Calculated properties

Ba$_{2}$LaTaO$_{6}$ (C2/m, No. 12) | r2SCAN with the gap of HSE06, with independent particles | highest principal refractive index at 450 nm: 2.10
tungsten bronze NaBa$_{2}$Nb$_{5}$O$_{15}$ (P4bm, No. 100) | r2SCAN with the gap of HSE06, with independent particles | highest principal refractive index at 450 nm: 2.30